First-principles data

underdense amorphous InGaZnO4 of density 5.24 g/cm³, Ga atom (neighbours O at 1.80, 1.84, 1.86 and 1.88 Å; nearest metal Zn at 3.15 Å; 2.41 Å from the defect) at interstitial H (charge +1; as a hydroxyl; nearest metals Ga at 2.4 Å, In at 2.6 Å, Zn at 3.2 Å, Zn at 3.4 Å and Ga at 3.8 Å)
functional: HSE06 on r²SCAN geometries
remark: such values missed their lab check; a learned potential made the glass; the structure isn't a minimum in HSE06
⁷¹Ga NMR quadrupolar coupling parameter C_Q: 15.9 MHz
electric field gradient asymmetry parameter: 0.63